Simulation summary

According to r²SCAN, VFeP (Pnma) has a formation energy of -0.71 eV atom⁻¹. At the r²SCAN level, the (331) surface of Ta2WOs (Fm-3m) shows a WF of 4.47 eV. At the derived from diffusion Monte Carlo on cohesion (with LDA's fixed nodes) and from the RPA on formation and cohesion (on r2SCAN's orbitals) level, SrSiN2 (P2_1/c, No. 14) shows a RPA underestimation of the cohesive energy of 0.21 eV atom⁻¹. According to r2SCAN (on a learned potential's structures, which DFT didn't relax again where its forces were small, with any size correction from that potential's own relaxations), SrCa4(PO4)3F (P6_3, No. 173) (ion: F, by: vacancy, directions: 1) has a F vacancy migration barrier along the lowest-energy path of 0.95 eV. At the r²SCAN level, Ag5Se3 (P-1, No. 2) shows an average volume per atom of 21.6 Å3/atom. At the r²SCAN level, the (101) surface of Fe4Pt (I4/mmm, No. 139) shows a specific surface energy of 2.27 J/m^2. According to r2SCAN+U, manganese tellurite (Pnma, No. 62) has a formation energy of -1.55 eV atom⁻¹. At the r²SCAN level, Cu2ZnSnSeS3 (P1, No. 1) shows a mass density of 4.89 g/cm³ and a decomposition energy (negative if stable) of 13 meV per atom. According to r²SCAN, CsAlO2 (Fd-3m) has a G of 53 GPa and an E of 135 GPa. According to r²SCAN, the (01-12) surface of Rh2Ge3 (R-3c) has a WF of 4.43 eV. According to r²SCAN, Ti4MoC4N (R-3m, No. 166) has a B_0 of 289 GPa. According to GGA-PBEsol, chromium gallium carbide MAX phase (remark: the magnetic order is undecided) has a maximum magnetic moment on an individual atom of 0.26 μB, a volume magnetization μ_0M of 0.00 T, an abs(P(E_F)) of 0.00 % and an energy advantage of parallel spin alignment over the best alternative arrangement of -1 meV per magnetic atom. At the derived from the RPA on the spins' coupling (on r2SCAN+U's orbitals) level, ZnFeO(PO4) (Cc, No. 9) shows a RPA energy of the ferromagnetic state relative to the most stable antiparallel order of 96 meV per magnetic atom. At the r²SCAN level, V4Mn3Os (Pmmm, No. 47) shows a mass density of 8.60 g/cm³, a decomposition energy (negative if stable) of 8 meV per atom, a crystal binding energy relative to isolated atoms of 4.83 eV atom⁻¹ and a N(E_F) of 0.48 per eV per atom. At the r2SCAN+U level, Y2V3O9 (P2_1, No. 4) shows a B_0 of 162 GPa. At the PBEsol+DMFT at 600 K level, FeAlTiO5 (Cmc2_1, No. 36) shows a magnetic-ion contribution to the states at the poorer edge of that gap of 0.00 %.